Calculated properties

Formula; Symmetry; System; Method; Remark; Result
Na3AsS4; I-43m; Si substituting for As, 1 in 4; DFT (PBE); -; substitution energy E_sub -1.19 eV
Ti₂SnO₆; No. 21; -; r2SCAN meta-GGA; doubtful: it includes the strain energy of another functional's geometry; E_f -2.61 eV atom⁻¹
Sc₃GaC; No. 221; V_Ga×, 35-atom supercell, elemental reference states; PET-OMat-S (machine-learned potential); -; energy of formation 3.09 eV
ZrVC₂; No. 166; (112̄0) facet, 7.8 Å thin film; DFT-LDA; -; workfunction 3.93 eV
Pb₃S₂Se; No. 164; Oᵢ×, 36-atom supercell, elemental reference states; SevenNet-0 (machine-learned potential); -; energy of formation -0.55 eV
CdHgTe2; R3m; -; DFT-LDA; -; calculated gap between the highest occupied and lowest unoccupied levels 0.000 eV
Ti₅C₂N₃; No. 12; O_C, substituted fraction x = 1/6; r2SCAN meta-GGA; -; substitution energy E_sub -3.58 eV
VNbCN; P3m1; (11-20) surface, 8.7 Å film; DFT (PBEsol); -; workfunction 3.96 eV